When TeSe in P2_12_12_1 is calculated with r2SCAN+rVV10 shifted to the HSE06 gap, the refractive index at long wavelengths is 3.21, the electronic permittivity is 10.3, the refractive index at 589 nm is 4.05, the birefringence at long wavelengths is 0.421, the birefringence at 589 nm is 1.895 and the onset of direct absorption at 1 per μm is 1.56 eV. Measurements on TeSe (phase not stated) find a refractive index of 2.8 (film, at 550 nm).
When CaSnSe2 in R-3m is calculated with r2SCAN+rVV10 shifted to the HSE06 gap, the refractive index at long wavelengths is 3.00, the electronic permittivity is 9.02, the refractive index at 589 nm is 3.46, the birefringence at long wavelengths is 0.005, the birefringence at 589 nm is 0.080 and the onset of direct absorption at 1 per μm is 1.93 eV.